Computed values

Task: estimate the HSE result for kesterite Cu$_2$ZnSiS$_4$ (I-4).
Answer: calculated band gap 3.0 eV
In experiments on Cu2ZnSiS4 (orthorhombic, wurtzite-derived, Pmn21), the band gap is 2.94 eV.

Q: What does HSE give for Be$_7$C$_2$N$_2$ (Fd-3m)?
A: The calculated band gap is 2.3 eV.

Task: estimate the r²SCAN result for Nb$_{11}$O$_{13}$ (P4/mmm).
Answer: calculated band gap 0.0 eV

Task: estimate the r²SCAN result for LaV$_2$Cu$_2$ (R-3m).
Answer: calculated band gap 0.0 eV

Q: What does r²SCAN give for Hf$_2$GeO$_6$ (P-1)?
A: The calculated band gap is 4.9 eV.

Task: estimate the r²SCAN+rVV10 result for Rh$_2$WO$_7$ (Pmm2).
Answer: calculated band gap 0.0 eV

Q: What does HSE give for RbAu (Cmcm)?
A: The calculated band gap is 0.3 eV.

Q: What does HSE give for stannite-type Ag$_2$ZnSnS$_4$?
A: The calculated band gap is 1.3 eV.

Task: estimate the r²SCAN result for W$_2$MoN$_5$ (C2/m).
Answer: calculated band gap 0.0 eV

Q: What does HSE06+D3 give for C$_{28}$H$_{30}$O$_2$N$_8$Se$_8$S$_4$ (P-1)?
A: The calculated band gap is 2.2 eV.

Q: What does r²SCAN+U+rVV10 give for Ni$_2$PdSnO$_5$ (P1)?
A: The calculated band gap is 0.0 eV.

Task: estimate the HSE result for Pb$_2$TcO$_4$ (P4$_2$/mbc).
Answer: calculated band gap 1.7 eV

Q: What does HSE give for NaPF$_6$ (Fm-3m)?
A: The calculated band gap is 9.8 eV.

Q: What does HSE give for ScHS (P-6m2)?
A: The calculated band gap is 1.7 eV.

Task: estimate the r²SCAN result for Y7Ge (P21/c) (no spin).
Answer: calculated band gap 0.0 eV

Task: estimate the r²SCAN+rVV10 result for Rh$_2$OS$_2$ (Ibca).
Answer: calculated band gap 0.2 eV